Calculated properties

| Crystal | Symmetry | Functional | Result |
|---|---|---|---|
| ZnAu₇ | Fm3̄m, cubic | r2SCAN meta-GGA | density of states at the Fermi level with spin-orbit coupling 0.32 per eV per atom |
| Ca₃Li₄Ge₂N₆ | C2/m, monoclinic | r2SCAN with spin–orbit coupling | spin splitting ΔEVB 0.00 meV; coefficient α of the SOC-induced valence-band spin splitting 0.00 eV Å; CB spin splitting 0.00 meV; CB spin-splitting coefficient α 0.00 eV Å |
| Ag₂CaBa₃ | C2/m, monoclinic | r2SCAN meta-GGA | first-neighbor distance r(Ag–Ag) 2.91 Å; distance between the nearest calcium and silver atoms 3.21 Å; distance between the nearest barium and silver atoms 3.36 Å |
| BaSiP₂O₈ | C2/m, monoclinic | r2SCAN meta-GGA | Vzz at the P nucleus -2.45 ×10²¹ V/m²; quadrupole asymmetry parameter for phosphorus 0.01 |
| TiFrPo₂ | C2/c, monoclinic | HSE06 hybrid DFT | calculated energy gap 1.83 eV |
| FeZnI₄ | I4̄, tetragonal | r2SCAN+U+rVV10 | separation of the two highest valence bands in the VBM spin channel 0.05 eV |
| WTa₃Ti₂ | P1̄, triclinic | r2SCAN meta-GGA | DOS at the Fermi level 1.15 per eV per atom |
| Tb₂PmNa₃Se₆ | C2/m, monoclinic | r2SCAN+rVV10 | atomic volume 25.7 Å3/atom |
| La2Ni2GeSi | P4mm | r2SCAN meta-GGA | mean imaginary part of the interband dielectric function from 800 to 2500 nm 24 |
| EuYB₂O₆ | R3̄, rhombohedral | r2SCAN meta-GGA | ab-plane hole mass 2.0 mₑ; mh* along c 2.5 mₑ |
| Cu₂ErGe₂ | I4/mmm, tetragonal | r2SCAN meta-GGA | Er 5d orbital occupancy per atom 2.2; mean energy of the filled erbium 5d states measured from the Fermi level -3.08 eV; Cu 3d orbital occupancy per atom 9.7; mean energy of the filled copper 3d states measured from the Fermi level -3.71 eV; Ge 4s orbital occupancy per atom 1.4; mean energy of the filled germanium 4s states measured from the Fermi level -9.56 eV |
| Cu₃Pt₄ | C2/m, monoclinic | r2SCAN meta-GGA | worst-axis ρ0λ 16.5 ×10⁻¹⁶ Ω m² |
| Np₂CeK₃S₆ | C2/m, monoclinic | r2SCAN+rVV10 | absolute local spin moment on Ce including SOC 1.04 μ_B; absolute local spin moment on Np including SOC 3.49 μ_B; net spin moment with SOC 8.74 μB per formula unit |
| YTl₂KCl₆ | P2₁/c, monoclinic | r2SCAN shifted to the HSE06 gap with spin–orbit coupling | RI (long-wavelength limit) 1.84; high-frequency dielectric constant 3.39; real part of the complex refractive index at 589 nm 1.89; Δn (long-wavelength limit) 0.022; refractive-index anisotropy at 589 nm 0.024; νd 26 |
| Tl₃LiTe₂ | Ibam, orthorhombic | r2SCAN+rVV10 | E_form -0.48 eV per atom |
| Sc8ZrN6 | R-3 | r2SCAN meta-GGA | shear modulus 78.0 GPa; Young's modulus (Y) 196 GPa; Poisson's ratio 0.26; density 4.16 g/cm³; B 132 GPa; universal anisotropy index A^U 1.5 |
| Sr4MnP4 | P42/nmc | r2SCAN with spin–orbit coupling | magneto-crystalline anisotropy energy density K_MCA 0.098 MJ/m³; magnetic anisotropy ΔE 0.15 meV per magnetic atom; spin magnetization 0.14 T |
| C2H18N8O8P2 | P-1 | r2SCAN+rVV10 | O 2p orbital occupancy per atom 5.0; DOS-weighted average of E − E_VBM over occupied O 2p states -3.42 eV; N 2p orbital occupancy per atom 4.0; DOS-weighted average of E − E_VBM over occupied N 2p states -4.85 eV |
| LiSr2OsO6 | Fm-3m | r2SCAN meta-GGA | atomic volume 12.0 Å3/atom |
| RbCsI₂ | P4/mmm, tetragonal | HSE06 hybrid DFT | calculated energy gap 4.75 eV |
| CeZnGeH | P3m1 | r2SCAN meta-GGA | average QTAIM atomic volume of Ce 21.0 Å3; average QTAIM atomic volume of Zn 14.6 Å3; average QTAIM atomic volume of Ge 25.5 Å3; average QTAIM atomic volume of H 6.8 Å3 |
| Co₃O₂F₄ | P2₁/c, monoclinic | r2SCAN+U | atomic volume 10.8 Å3/atom |
| La₆P₃TeS₂ | C2/m, monoclinic | r2SCAN+rVV10 | elastic constant C11 167 GPa; elastic constant C12 26.7 GPa; elastic constant C13 31.7 GPa; elastic constant C22 133 GPa; elastic constant C23 71.7 GPa; elastic constant C33 126 GPa |
| ZnAu₃Mn | P2₁/m, monoclinic | r2SCAN meta-GGA | compression modulus 130 GPa |